Calculated properties

crystal; symmetry; system; functional; remark; result
reaction 7 CoSi(s) + Co(acac)3(g) → 4 Co2Si(s) + 3 SiO2(s) + 39/4 C(s) + 21/4 CH4(g); -; acac: acetylacetonate; rev-vdW-DF2; this method missed its lab check, putting depositions too far uphill; "ΔEel for the reaction -14.93 eV; free energy change of the reaction at 200 °C, 1 bar of each gas -17.24 eV; free energy change of the reaction at 300 °C, 1 bar of each gas -17.64 eV; free energy change of the reaction at 400 °C, 1 bar of each gas -18.03 eV"
Si–N bond cleavage by aqueous H2PO4⁻ in the silicon nitride cluster model Si(NHSiH3)2(OH)-NHSiH3; -; 3 further explicit waters, etchant at 1 mol/L, associative path; ωB97M-V/SMD//B3LYP-D4; "this method missed its lab check; ωB97M-V's Si-N barriers are far below those from measured etch rates"; "ΔG‡(25 °C, largest rise from reactants or any earlier minimum) 53.3 kJ mol⁻¹; log₁₀(k_TST/s⁻¹) per bond (25 °C, [etchant] = 1 M) 3.5; decimal logarithm of the second-order Eyring rate coefficient per bond in dm³ mol⁻¹ s⁻¹ at 25 °C and infinite dilution 3.5"
gaseous AlH(NEtMe2)⁻; -; doublet, in loosely held pieces, anion of: (ethyldimethylamine)hydridoaluminium; ωB97X-D3(BJ); "more diffuse functions might bind the anion more; the ion is at best metastable"; zero-point vibrational energy (ZPVE) 4.195 eV
a free-standing (110) film of 16 cation layers cut from rock salt (Fm-3m) ZnO; -; bare; r²SCAN+rVV10; not checked against measurements; "average bond length d_avg in cation layer 1 from the surface (mean of both sides of the slab) 2.072 Å; average bond length d_avg in cation layer 2 from the surface (mean of both sides of the slab) 2.105 Å; average bond length d_avg in cation layer 3 from the surface (mean of both sides of the slab) 2.133 Å; average bond length d_avg in cation layer 4 from the surface (mean of both sides of the slab) 2.127 Å; average bond length d_avg in cation layer 5 from the surface (mean of both sides of the slab) 2.130 Å; average bond length d_avg in cation layer 6 from the surface (mean of both sides of the slab) 2.129 Å"
one Co atom on free-standing monolayer 1T-TiS2 with one S vacancy in the upper face; -; -; r²SCAN+rVV10; this method missed its lab check; "Eb at the lowest-energy site, relative to the free atom (positive = bound) 4.17 eV; energy at the top of the pass-through barrier, relative to the atom far from the sheet -2.50 eV; energy at the most stable site relative to bulk Co 0.72 eV; energy of the penetration transition state referenced to bulk Co 2.39 eV; most favourable site energy, adatom on the perfect sheet taken as zero 0.05 eV; ETS for penetration vs. adatom on the pristine sheet 1.72 eV"
P42/nmc-phase HfO2 with 1.56% O-site vacancies left uncompensated; -; clamped to the polar phase's (111) plane at 0% biaxial strain, in its own lowest orientation, Hf32O63 cell; r²SCAN+rVV10; this method missed its lab check; relative energy with respect to the ferroelectric Pca2_1 film 78.2 meV per formula unit
amorphous SiO2 bearing 4.1 OH per nm², with adsorbed Mo(CO)6; -; coverage 0.69 per nm², intact; HSE06-D3//r²SCAN+rVV10; "the same calculation in r2SCAN+rVV10 missed its lab check; one small patch, and a learned potential made the glass; the surface is metastable, as it has a lower form"; E_slab+ads − E_slab − E_ads,free -0.89 eV
(11-20) 4H-SiC with a nitrided SiO2 dielectric; -; mean line of the regular Si atoms inside the amorphous SiO2 in a stack; PBEsol ΔSCF on HSE06 geometries; "one small model of the interface; the frozen core made Si's shifts 12% too large in test molecules; includes this model's interface dipole"; EB − ⟨EB⟩ for Si 2p (average taken inside the 4H-SiC) 2.62 eV
neutral Ar atom interacting with a neutral Zn atom in vacuum; -; lowest electronic state found, the interaction energy over the bare nuclei's repulsion; scalar-relativistic r²SCAN; not checked against measurements; "screening function Φ(R = 1.8 Å) 0.000943; screening function Φ(R = 2 Å) 0.000572; screening function Φ(R = 2.2 Å) 0.000357; screening function Φ(R = 2.4 Å) 0.000224; screening function Φ(R = 2.6 Å) 0.000139; screening function Φ(R = 2.8 Å) 8.43e-05"
F adatom on a bare rutile-SnO2(110) slab; -; coverage 0.78 per nm²; rev-vdW-DF2//r²SCAN+rVV10; "not checked against measurements; the gap nearly closes, so it's sensitive to the cell and method; depends on the slab's thickness"; "E_slab+ads − E_slab − E_ads,free -2.73 eV; E_ads (vs. ½ F2) -1.56 eV"
Cu2O(100) with a bridging OH density of 5.6 nm⁻², as a model of the native oxide on Cu; -; reaction aniline → NHPh* + H* (by N-H scission), 1.43 nm² cell, gas at 10 Pa; transition-state theory on rev-vdW-DF2//r²SCAN+rVV10; "this method missed its lab check on sticking probabilities; the product can fall back, so it assumes a further step that takes 1 s; with estimated vibrations"; "log10(r_net / s⁻¹) per site at 150 °C, competing reactions neglected -5.1; log10(r_net / s⁻¹) per site at 250 °C, competing reactions neglected -6.9; log10(r_net / s⁻¹) per site at 350 °C, competing reactions neglected -8.0; log10(r_net / s⁻¹) per site at 450 °C, competing reactions neglected -8.8"
amorphous InGaZnO4; -; "O atom (bonded to 3 In; 3.34 Å from the defect) at an O vacancy (charge +2; the missing O was bonded to 1 In, 1 Ga and 1 Zn; nearest metals Zn at 2.3 Å, In at 2.6 Å, Ga at 2.7 Å, Zn at 3.2 Å and In at 3.4 Å)"; r2SCAN meta-GGA; "such values missed their lab check; a learned potential made the glass"; "C_Q(¹⁷O) 5.02 MHz; EFG tensor asymmetry 0.56"
gas-phase dissociation Si(OMe)(OEt) → Si(OMe) + OEt; -; -; r²SCAN-D4//ωB97X-D3(BJ); "not checked against measurements; a structure keeps a stray imaginary mode"; bond dissociation energy (BDE) at 0 K 4.49 eV
anation of [In(H2O)6]³⁺ by H3SiO4⁻ in aqueous medium to yield [In(H3SiO4)(H2O)5]²⁺ and H2O; -; ligand, in any protonation state: silicate; r²SCAN-D4/SMD//B3LYP-D4 with 12 explicit outer waters; "the same calculation in ωB97M-V/SMD missed its lab check; the method's mean absolute error on like measurements is 1.9 log units"; log10 of the stability constant at 25 °C 4.2
GaAs; F-43m; Cu on Ga's site at the Ga core of the 30° Shockley partial, Burgers vector 1/6⟨112⟩, line along ⟨110⟩, glide plane (111), core structure: glide set, with its core atoms paired along the line, one defect per 16.0 Å of line; r2SCAN meta-GGA; this method missed its lab check in Si; "defect–dislocation binding energy at midgap EF, q = 0 at the core and q = -2 in the bulk, positive for attraction 0.72 eV; segregation energy to the dislocation for charge state 0, sign chosen so that positive means attraction 1.15 eV; segregation energy to the dislocation for charge state -2, sign chosen so that positive means attraction -0.06 eV"
neutral He atom interacting with a neutral Mg atom in vacuum; -; lowest electronic state found, spin-unrestricted; scalar-relativistic r²SCAN; -; "⟨S²⟩ value at R = 0.6 Å 0.00; ⟨S²⟩ value at R = 0.7 Å 0.00; ⟨S²⟩ value at R = 0.8 Å 0.00; ⟨S²⟩ value at R = 0.9 Å 0.00; ⟨S²⟩ value at R = 1 Å 0.00; ⟨S²⟩ value at R = 1.1 Å 0.00"
amorphous In-Zn oxide (In:Zn = 2:1); -; "In atom (bonded to 5 O; 3.27 Å from the defect) at interstitial H (charge +1; as a hydroxyl; nearest metals In at 2.4 Å, In at 2.7 Å, In at 2.8 Å, In at 2.9 Å and In at 3.3 Å)"; HSE06 on r²SCAN geometries; "such values missed their lab check, which had only other elements; a learned potential made the glass"; ¹¹⁵In quadrupolar coupling constant C_Q -101 MHz
breakup of the free negative ion OsO3F2⁻ into OsO3F⁻ and F fragments; -; -; ωB97M-V//ωB97X-D3(BJ); not checked against measurements; D(0 K) 3.79 eV
elemental silicon; Fd-3m; ordered substitutional alloy with Mg occupying 1/16 of the Si sites, neutral Si15Mg cell of symmetry F-43m, in shear on (111) along [11-2], other stresses relaxed; r2SCAN meta-GGA; -; "ΔV/V0 at shear strain γ = 21% -1.9 %; ΔV/V0 at shear strain γ = 24.5% -2.6 %; ΔV/V0 at shear strain γ = 28% -3.4 %; ΔV/V0 at shear strain γ = 31.5% -4.6 %; ΔV/V0 at shear strain γ = 35% -5.6 %; ΔV/V0 at shear strain γ = 38.5% -6.6 %"
MoF2⁻ + S dissociation channel of electron attachment to an isolated MoSF2 molecule; -; -; ωB97M-V//ωB97X-D3(BJ); "not checked against measurements; a ground state's spin is unsure"; minimum energy thermochemically required for the reaction at 0 K 3.22 eV
Si-N bond scission by aqueous H2SO4 in SiF3-NHSiH3 (a model cluster for Si3N4); -; 3 further explicit waters, etchant at 1 mol/L, its parts already together, associative path; LC-ωPBE-D3(BJ)/SMD//B3LYP-D4; this method missed its lab check; "Gibbs free energy of the reactant complex relative to the separated reactants at 25 °C 32.9 kJ mol⁻¹; free energy of the Si–O bond-forming transition state TS1 relative to the isolated reactants at 25 °C 43.9 kJ mol⁻¹; free-energy difference at 25 °C (first intermediate, an adduct, minus separated reactants) 31.0 kJ mol⁻¹; G_rel of the 2nd TS (H transfer, 25 °C, reference: reactants at infinite separation) 31.9 kJ mol⁻¹; Gibbs free energy of the second intermediate (adduct) relative to the separated reactants at 25 °C -4.2 kJ mol⁻¹; Gibbs free energy of the product complex relative to the separated reactants at 25 °C -36.9 kJ mol⁻¹"
formation of IrCl2 and SiH3Cl from IrCl3 and SiH3 via gas-phase abstraction; -; -; CCSD(T)//ωB97X-D3(BJ); "the same calculation in ωB97M-V missed its lab check on activation energies; strong spin-orbit coupling is left out; its basis overbinds saddles with such heavy atoms, so the barrier is probably too low"; 298 K activation enthalpy along the spin-quartet route from the free reactants -185.4 kJ mol⁻¹
La3MgBi5; P63/mcm; r2SCAN structure; LAK; without dispersion, so weakly bound layers or chains may lie too far apart; "ballistic conductance per unit area across the (0001) plane 0.280 ×10¹⁵ S/m²; ballistic conductance per unit area across the (10-10) plane 0.207 ×10¹⁵ S/m²; ballistic conductance per unit area across the (11-20) plane 0.210 ×10¹⁵ S/m²; ballistic conductance per unit area across the (10-11) plane 0.274 ×10¹⁵ S/m²"
baddeleyite-type hafnium(IV) oxide; -; P_Hf, net spin 0 μB at charge +1 and 1 μB at charge 0, in a metastable form at charge 0; r2SCAN meta-GGA; "one charge is never the lowest (negative U); from an extrapolated curve; such values missed their lab check"; "relaxation energy in charge state 0, from the equilibrium geometry of charge state +1 1.07 eV; Huang–Rhys factor S for relaxation in charge state 0 from the geometry of charge state +1 37"
unsupported (111) nanosheet comprising 2 cationic layers of orthorhombic Pca21-ZrO2; -; polar axis c, with 4 H2O taken up on each face per 46 Å² cell; HSE06 on r²SCAN+rVV10 geometries; "not checked against measurements; some molecules are loosely bound and turn easily; sensitive to the arrangement of H; the k-mesh can miss a band edge"; "ionization potential of the positively poled surface 6.49 eV; ionisation energy I of the surface with negative bound charge 6.87 eV; EA (positive polar face) 0.99 eV; P− surface electron affinity 1.36 eV; theoretical Eg (counting any surface states) 5.51 eV"
rutile (titanium(IV) oxide); -; H_i-H_i pair, charge +1, spin 1/2, about C1 symmetry, nucleus: Ti with 6 O at 1.87 to 2.03 Å, 2.87 Å from the atom with the most spin; HSE06 hybrid DFT; "hardly checked against measurements for such a metal; this charge is never the stable one; much of the isotropic part may be the PAW potential's error; the orbital term is left out, and may be large"; "principal titanium-47 hyperfine parameter closest to zero -0.28 MHz; intermediate-magnitude principal value of the ⁴⁷Ti hyperfine tensor 1.90 MHz; largest-magnitude principal value of the ⁴⁷Ti hyperfine tensor 3.73 MHz; core correction A1c to the isotropic ⁴⁷Ti HFCC 4.51 MHz"
bare TiN(100) compared with a-Si3N4 terminated by 4.3 NH2 and 4.3 NH groups per nm²; -; "initial uptake of tricarbonyl(trimethylenemethane)ruthenium after the inhibitor benzotriazole (100 Pa; a layer with a one-molecule gap in each cell wherever it stays), precursor at 10 Pa"; transition-state theory on optB88-vdW//r²SCAN+rVV10 (no better than guessing on published processes); "r2SCAN+rVV10 missed its lab check on sticking probabilities; first steps on ideal surfaces, not a film's selectivity; one patch of a glass that a learned potential made; the limits are for a further step that takes 1 s or no time; the slab has a lower form; this approach missed its lab check on selectivity; uptake on Si3N4 is rough; uptake on TiN(100) is rough"; "lower limit of log10 of the uptake rate on TiN(100) over that on Si3N4 at 150 °C -27.7; lower limit of log10 of the uptake rate on TiN(100) over that on Si3N4 at 250 °C -23.2; lower limit of log10 of the uptake rate on TiN(100) over that on Si3N4 at 350 °C -21.4; upper limit of log10 of the uptake rate on TiN(100) over that on Si3N4 at 150 °C -22.8; upper limit of log10 of the uptake rate on TiN(100) over that on Si3N4 at 250 °C -19.3; upper limit of log10 of the uptake rate on TiN(100) over that on Si3N4 at 350 °C -16.2"
an adlayer of atomic Si on Al-terminated θ-CuAl2(001); -; 1.46 nm² cell; rev-vdW-DF2; -; "Φ(θ = 8.2 nm⁻²) 4.70 eV; Φ(θ = 13.7 nm⁻²) 4.66 eV; Δq_Bader per adsorbate (mean, negative for electron gain) at 13.7 nm⁻² -0.40 e; Φ(θ = 19.2 nm⁻²) 4.43 eV"
neutral Ca atom interacting with a neutral Tl atom in vacuum; -; lowest electronic state found, spin-unrestricted; scalar-relativistic ωB97M-V; unlike r2SCAN's; "2M_S at R = 1.4 Å 1; 2M_S at R = 2.6 Å 1"
orthorhombic Pca2_1 HfO2 with La and Gd on 3.12% and 3.12% of the cation sites and compensating V_O on 1.56% of the O sites; -; stress-free, one quasi-random Hf30LaGdO63 cell; DFT-LDA; -; "average clamped static dielectric constant 21.6; static dielectric tensor component ε11 at fixed strain, with 1 along the long axis a 19.6; ε22^S (static) 23.1; static dielectric constant along the polar c axis at fixed strain 22.2"
non-crystalline In–Ga–Zn oxide with [In]:[Ga]:[Zn] = 10:1:1; -; "In atom (neighbours O at 2.11, 2.12, 2.22, 2.35 and 2.37 Å; H at 1.94 Å; nearest metal In at 3.29 Å; 1.94 Å from the defect) at an O vacancy holding one H (charge +1; as H on metal; the missing O was bonded to 3 In; nearest metals In at 1.9 Å, In at 2.2 Å, In at 2.8 Å, In at 3.3 Å and In at 3.6 Å)"; HSE06 on r²SCAN geometries; "such values missed their lab check, which had only other elements; a learned potential made the glass"; "¹¹⁵In quadrupolar coupling constant C_Q -115 MHz; EFG tensor asymmetry 0.62"
cubic diamond (carbon); -; H_i-N_C pair, charge 0, C3v symmetry, atom: the defect's N, with 1 H and 3 C as neighbours; r2SCAN meta-GGA; -; "Einstein frequency along the stiffest axis (all other atoms fixed) 1001 1/cm; middle principal Einstein frequency of the atom with the rest of the lattice held fixed 982 1/cm; Einstein-oscillator wavenumber ν̃_E for one atom vibrating along its axis of smallest force constant in an otherwise rigid lattice 840 1/cm"